Ni2Si (space group Pnma), C in an interstitial position next to a Ni vacancy, vacancy on the 4c Ni site whose nearest neighbor is Si at 2.32 Å; RPBE (remark: not checked against measurements); formation energy above that of the most favorable C site, at the Ni-rich extreme where the formation energy of a native defect falls to zero: 1.64 eV; formation energy above that of the most favorable C site, at the Si-rich extreme where the formation energy of a native defect falls to zero: 0.03 eV; defect formation energy relative to the lowest-energy C site, with chemical potentials halfway between their extremes: 0.38 eV